First-principles data

| crystal | space group | functional | hole polaron coupling constant α | electron Fröhlich coupling constant |
|---|---|---|---|---|
| tetragonal Cu2ZnSnS4 | I-4, no. 82 | r2SCAN | 0.36 | 0.16 |
| cubic Zn4Se3S | P-43m, no. 215 | r2SCAN | 0.91 | 0.42 |
| InGa7N8 | Cm | r2SCAN | 1.2 | 0.40 |
| orthorhombic Cu2MgSiS4 | Pmn21, no. 31 | r2SCAN | 0.81 | 0.38 |
| 4H-SiC | - | r2SCAN | 0.61 | 0.33 |
| cubic Zn3BeSe4 | P-43m, no. 215 | r2SCAN | 0.91 | 0.41 |
| trigonal RaGaSiH | P3m1, no. 156 | r2SCAN | 0.43 | 0.35 |
| pyrochlore Sc2Si2O7 | - | r2SCAN | 4.0 | 5.8 |